Simulation summary

According to DFT-r2SCAN, the (0 0 1) CsSbO₃ surface [#12] (remark: may be polar) has a surface energy of 0.95 J/m2. According to DFT-r2SCAN, the (112̄2) NbZn₂ surface [#194] has a surface energy of 2.10 J/m2. At the r2SCAN+rVV10 level, the (1 1 3̄) Na₂InAlGe₄ surface [#9] (remark: may be polar) shows a surface energy of 0.81 J/m2. According to DFT-r2SCAN, the (202̄1) SrMg₂N₂ surface [#194] (remark: may be polar) has a surface energy of 1.25 J/m2. According to DFT-r2SCAN, the (1 0 1) AgZnAuI₄ surface [#82] has a surface energy of 0.04 J/m2. According to DFT-r2SCAN, the (011̄8) Ca₄LaBiTa₂O₁₂ surface [#146] (remark: may be polar) has a surface energy of 1.13 J/m2. According to DFT-r2SCAN, the (112̄0) alpha-Zn₂SiO₄ surface has a surface energy of 1.13 J/m2. According to DFT-r2SCAN, the (1 0 3) CoZn₂Al₆ surface [#139] (NSP calculation) has a surface energy of 1.26 J/m2.